Simulation summary

1. transition state in the aqueous cleavage of the Ta-N bond of TaO(OH)2-NHTaO(OH)2 (a cluster model of the oxidised surface of a nitride of Ta) by water, 3 further explicit waters, in pure water, hydrolysis; at this point: Ta-N breaks: B3LYP-D4/C-PCM Ta-N distance (bond to the leaving group) 3.440 Å, magnitude of the imaginary frequency 80 cm-1
2. gaseous Ta(NEtMe)⁺, quartet, rearranged, cation of: (ethylmethylamido)tantalum: ωB97X-D3(BJ) (remark: a ground state's spin is unsure) Ta-N distance 1.871 Å